ligand substitution reaction [Au(C2H3N3)(H2O)3]³⁺ + C2H3N3 → [Au(C2H3N3)2(H2O)2]³⁺ + H2O in water, ligand, in any protonation state: 1,2,4-triazole
functional: ωB97M-V/SMD//B3LYP-D4 with 12 explicit outer waters
remark: this method missed its lab check; the method's mean absolute error on like measurements is 2.5 log units
log10 of the binding constant at 25 °C: 9.5
standard Gibbs energy of reaction at 25 °C: -54.2 kJ/mol

aqueous-phase ligand exchange [Cd(C3H2O4)(H2O)6] + C3H2O4²⁻ → [Cd(C3H2O4)2(H2O)3]²⁻ + 3 H2O, ligand, in any protonation state: malonate
functional: PBE0-D3(BJ)/SMD//B3LYP-D4 with 12 explicit outer waters
remark: the same calculation in ωB97M-V/SMD missed its lab check; the method's mean absolute error on like measurements is 3.3 log units; a structure keeps a stray imaginary mode
log10 of the binding constant at 25 °C: 2.8

[Ce(H2O)8]³⁺(aq) + NCS⁻(aq) ⇌ [Ce(NCS)(H2O)7]²⁺(aq) + H2O, ligand, in any protonation state: thiocyanate
functional: LC-ωPBE-D3(BJ)/SMD//B3LYP-D4 with no outer waters
remark: the same calculation in ωB97M-V/SMD missed its lab check; the method's mean absolute error on like measurements is 10.4 log units
log10 of the binding constant at 25 °C: 3.6

[Ce(H2O)8]³⁺(aq) + C3H6NO2⁻(aq) ⇌ [Ce(C3H6NO2)(H2O)7]²⁺(aq) + H2O, ligand, in any protonation state: L-alaninate
functional: PBE0-D3(BJ)/SMD//B3LYP-D4 with no outer waters
remark: the same calculation in ωB97M-V/SMD missed its lab check; the method's mean absolute error on like measurements is 10.0 log units
log10 of the binding constant at 25 °C: 10.0

[Hg(H2O)6]²⁺(aq) + C10H12N2O8⁴⁻(aq) ⇌ [Hg(C10H12N2O8)(H2O)]²⁻(aq) + 5 H2O, ligand, in any protonation state: ethylenediaminetetraacetate
functional: PBE0-D3(BJ)/SMD//B3LYP-D4 with 12 explicit outer waters
remark: the same calculation in ωB97M-V/SMD missed its lab check; the method's mean absolute error on like measurements is 3.3 log units
log10 of the binding constant at 25 °C: 36.3

the aqueous equilibrium [Fe(C6H5N3)(H2O)5]³⁺ + C6H5N3 ⇌ [Fe(C6H5N3)2(H2O)4]³⁺ + H2O, ligand, in any protonation state: benzotriazole
functional: LC-ωPBE-D3(BJ)/SMD//B3LYP-D4 with no outer waters
remark: the same calculation in ωB97M-V/SMD missed its lab check; the method's mean absolute error on like measurements is 10.4 log units
log10 of the binding constant at 25 °C: 3.3

[Ce(H2O)8]^3+ + C7H3NO4^2- = [Ce(C7H3NO4)(H2O)6]^+ + 2 H2O (aqueous), ligand, in any protonation state: dipicolinate
functional: PBE0-D3(BJ)/SMD//B3LYP-D4 with no outer waters
remark: the same calculation in ωB97M-V/SMD missed its lab check; the method's mean absolute error on like measurements is 10.0 log units
log10 of the binding constant at 25 °C: 19.5

formation of [Mo(C6H5O7)(H2O)3] and 3 H2O from aqueous [Mo(H2O)6]³⁺ and C6H5O7³⁻, ligand, in any protonation state: citrate
functional: PBE0-D3(BJ)/SMD//B3LYP-D4 with no outer waters
remark: the same calculation in ωB97M-V/SMD missed its lab check; the method's mean absolute error on like measurements is 10.0 log units
log10 of the binding constant at 25 °C: 38.0

the aqueous equilibrium [Co(C2H3O2)(H2O)5]²⁺ + C2H3O2⁻ ⇌ [Co(C2H3O2)2(H2O)4]⁺ + H2O, ligand, in any protonation state: acetate
functional: PBE0-D3(BJ)/SMD//B3LYP-D4 with 12 explicit outer waters
remark: the same calculation in ωB97M-V/SMD missed its lab check; the method's mean absolute error on like measurements is 3.3 log units
log10 of the binding constant at 25 °C: 5.8

aqueous equilibrium [La(H2O)9]³⁺ + Br⁻ ⇌ [LaBr(H2O)7]²⁺ + 2 H2O
functional: r2SCAN-D4/SMD//B3LYP-D4 with 12 explicit outer waters
remark: the same calculation in ωB97M-V/SMD missed its lab check; the method's mean absolute error on like measurements is 2.9 log units; a species often fell apart among outer waters
log10 of the binding constant at 25 °C: -4.0

C5HF6O2⁻ binding to [Ce(H2O)8]³⁺ in water to give [Ce(C5HF6O2)(H2O)6]²⁺ with release of 2 H2O, ligand, in any protonation state: hexafluoroacetylacetonate
functional: ωB97M-V/SMD//B3LYP-D4 with no outer waters
remark: this method missed its lab check; the method's mean absolute error on like measurements is 9.3 log units
log10 of the binding constant at 25 °C: 6.1
standard Gibbs energy of reaction at 25 °C: -34.8 kJ/mol

conversion of [Hg(NH2OH)(H2O)5]²⁺ to [Hg(NH2OH)2(H2O)3]²⁺ in water with uptake of one NH2OH and loss of 2 H2O, ligand, in any protonation state: hydroxylamine
functional: ωB97M-V/SMD//B3LYP-D4 with no outer waters
remark: this method missed its lab check; the method's mean absolute error on like measurements is 9.3 log units
log10 of the binding constant at 25 °C: 7.5
standard Gibbs energy of reaction at 25 °C: -42.8 kJ/mol